Calculated properties

r2SCAN run on CdHg2Te3 (P3m1) finished: cell parameter a = 4.648 Å, lattice parameter c = 22.75 Å
mBEEF run on orthorhombic Ag3Pd5 (No. 44) (remark: doubtful: it includes the strain energy of another functional's geometry) finished: enthalpy of mixing ΔH_mix with respect to pure P63/mmc silver and P63/mmc palladium = -37.22 meV/atom
r2SCAN run on monoclinic Ru6ZnSi5 (No. 12), neutral Zn on the Ru site (Zn_Ru) (next to 6 Ru, 6 Si and 2 Zn), 24-atom simulation cell (remark: doubtful: the result may have an error that comes from the set-up or the analysis) finished: mean outward NN displacement Δr around the defect = 0.017 Å
r2SCAN run on tetragonal Ba3Fe2SnO9 (No. 123) finished: electronic DOS in a window of about ±0.4 eV centered on the Fermi energy = 0.123 states/eV per atom, spin polarisation in the vicinity of the Fermi level = 50.26 %, largest single-site spin moment (m_max) = 3.394 μ_B
PET-OMat-S (machine-learned potential) run on tetragonal BeCdSe2 (No. 122) finished: bulk modulus = 58 GPa
vdW-DF-C09 run on monoclinic ordered LaSi0.5Ge0.5 (No. 11) (remark: doubtful: it includes the strain energy of another functional's geometry) finished: mixing enthalpy with respect to Cmcm LaGe and Cmcm LaSi = 8.601 meV/atom
PET-OMAD-S (machine-learned potential) run on tetragonal Zr6MoRh (No. 139) finished: heat of formation = -0.21 eV/atom
HSE06+D3(BJ) run on HgSe (C2) finished: calculated band-gap energy = 1.18 eV; vs experiment: HgSe (F-43m): band gap 0.0 eV (zero-gap material)
r2SCAN run on cubic Sn4Ge3C (No. 215) finished: electronic DOS in a window of about ±0.4 eV centered on the Fermi energy = 0.126 states/eV per atom, mixing enthalpy with respect to F-43m SnC and F-43m SnGe = 158.6 meV/atom
RPA@r2SCAN run on cubic ordered HfSi0.75Ge0.25 (No. 221) finished: mixing enthalpy with respect to Fm-3m HfSi and Fm-3m HfGe = -9.923 meV/atom
OFR2 run on ZnGePAs (Cc), (010) surface, 11.8 Å film (remark: doubtful: it includes the strain energy of another functional's geometry) finished: specific surface energy = 0.79 J m-2
PBEsol run on tetragonal BaAu2GaSi (No. 129), (100) surface, 4.5 Å thin film finished: specific surface energy = 0.76 J m-2